Calculated properties

Within r²SCAN, EuSbO$_{2}$Br (space group Cmcm, orthorhombic) is found to have an EFG V$_{zz}$ (Eu) of 5.23 ×10²¹ V/m², a quadrupole asymmetry parameter for europium of 0.19, an unsigned quadrupole coupling constant (QCC) of Eu of 114 MHz, a maximum europium nuclear quadrupole resonance (NQR) frequency of 34.0 MHz, an EFG V$_{zz}$ (Sb) of -28.3 ×10²¹ V/m² and a quadrupole asymmetry parameter for antimony of 0.19.